First-principles data

La2Rh(11-20) [R-3m], 8.5-Å-thick slab by r2SCAN+SOC => vacuum work function 2.9 eV
ZrTi2Nb2N5 [I4mm], (110) surface, 4.4 Å film by DFT-r2SCAN => avg. NN distance rNN 2.108 Å, slab thickness between the outermost nuclei 2.588 Å, shortest interatomic distance 2.007 Å
HfPdNiAl [P-3m1], (10-10) surface, 10.8 Å film by DFT-PBEsol => surface energy per unit area 2.5 J/m^2
HfVGa, slab model of the (100) surface, film thickness ~9 Å, plane indexed on the ordered lattice, Al replacing the outermost Ga atoms by DFT-HSE06 => DOS within ~0.2 eV of EF 0.622 states/eV per atom
Nb8Ir [I4/mmm], (100) surface, 19.4 Å film by MS1 => calculated energy band gap 0.0 eV
Cs2CdS2 [Ibam], substitutional gallium impurity at the cadmium site (Ga_{Cd}), site fraction 1/6 by r2SCAN+D4 (remark: doubtful: it includes the strain energy of another functional's geometry) => substitution energy E_sub 1.2 eV
MgHgZn2S4(11-20) [R3m], 7.8-Å-thick slab by DFT (LDA) => calculated direct gap Eg,dir 2.079 eV
SrRhCoO6 [P312], neutral native rhodium interstitial (Rh_{i}), 27-atom host supercell by TM (remark: doubtful: the average over energy may be far from the value at the Fermi level itself, and can even change the other way) => DOS within ~0.4 eV of EF 0.528 states/eV per atom, spin polarisation near the Fermi level -24.23 %
AuSnAs, slab model of the (11-20) surface, film thickness ~8 Å, plane indexed on the ordered lattice, Hg replacing the outermost Au atoms by DFT-PBEsol => avg. NN distance rNN 2.695 Å, vertical distance between the top and bottom atoms 6.443 Å, distance from a substituted site to the nearest host atom in the film 2.765 Å
Mn2NiO8 [P-3] by DFT (LDA) (remark: doubtful: the gap is so narrow that the bands may be inverted) => CBM effective mass 1.77 m₀
Nb2Mo2S7Se [P3m1], substitutional chlorine impurity at the sulfur site (Cl_{S}) (site 1 of 7), site fraction 1/21 by HSE06+D3(BJ) => DOS within ~0.4 eV of EF 0.265 states/eV per atom
FrRbK2BrCl3 [Pm] by DFT-PBEsol => Hill shear modulus 7.83 GPa, E_Hill 20.17 GPa, ω_max(Γ) of the simulation cell 147.9 cm-1, ΔH_mix relative to FrRbK2Cl4 (P2/m) and FrRbK2Br4 (P2/m) 1.648 meV per atom, isotropic Poisson ratio (VRH) 0.288, longitudinal wave speed cL in a polycrystal 2.821 km s⁻¹
BeHg3Se2Te2 [Pmm2] by DFT-HSE06 => calculated maximum bandgap in the neighbourhood of the Fermi energy 0.245 eV, calculated ε(lowest unoccupied) − ε(highest occupied) 0.245 eV
CaSnF6(001) [Fm-3m], 12.7-Å-thick slab by HSE12s => calculated direct gap Eg,dir 7.950 eV
Ti2MoGe2Si4 [C222] by DFT-HSE06 (remark: doubtful: it includes the strain energy of another functional's geometry) => E_form -0.5 eV atom⁻¹
CuGeSiP3(010) [Cm], 3.7-Å-thick slab by DFT-r2SCAN => conduction band minimum below the vacuum level 4.4 eV